Task: estimate the DFT (PBEsol) result for tetragonal Al3Cu2Ta (P4/mmm, No. 123) (constrained to the TaCu2Zn3 lattice).
Answer: phonon-limited basal-plane resistivity at room temperature 19.95 μΩ-cm, c-axis ρe-ph at room temperature 23.00 μΩ-cm, e-ph coupling constant 0.536 and electron mean free path λ (300 K) 7.197 nm

Task: estimate the DFT (r2SCAN) result for tetragonal AlZnBaSi2 (I-4m2, No. 119).
Answer: phonon-limited basal-plane resistivity at room temperature 35.58 μΩ-cm, c-axis ρe-ph at room temperature 70.91 μΩ-cm, e-ph coupling constant 0.917 and electron mean free path λ (300 K) 5.914 nm